Computed values

rev-vdW-DF2 gives Ba3ZrTi2O9 in No. 25 (under uniaxial strain of +2% in the [001] direction) an electron band mass of 0.71 m_e.
revPBE gives cubic Li3Bi in Fm-3m (-2.25% uniaxial strain along [111]) an electron band mass of 0.34 m_e.